Simulation summary

PtCo2NiB4 [Pm] was studied in r2SCAN (remark: doubtful: it includes the strain energy of another functional's geometry), where its formation energy from the elements equals -0.1 eV/atom. Within PBE, rhombohedral Ag3Au3GaSb [R3m] is found to have a formation energy from the elements of 0.0 eV/atom. Within PBE+rVV10L, monoclinic cadmium metastannate [C2/m] (remark: doubtful: it includes the strain energy of another functional's geometry) is found to have a formation energy from the elements of -1.4 eV/atom. tetragonal Ba2ScGaO4F2 [I4/mmm] was studied in PBE (remark: doubtful: it includes the strain energy of another functional's geometry), where its formation energy from the elements equals -2.9 eV/atom. Within PBE+U, hexagonal Rb2KMn3F9 [P63/mmc] is found to have a formation energy from the elements of -3.0 eV/atom. rhombohedral Gd10Os3Ru3Zn4 [R3] was studied in PBE+U, where its formation energy from the elements equals -0.2 eV/atom. alpha-trimagnesium dibismuthide [P-3m1] was studied in r2SCAN, where its formation energy from the elements equals -0.3 eV/atom. Measurements on it find a formation enthalpy of -30.3 kcal/mol (298 K). ZnGeN2 [P-6m2] was studied in vdW-DF-cx, where its formation energy from the elements equals 0.5 eV/atom.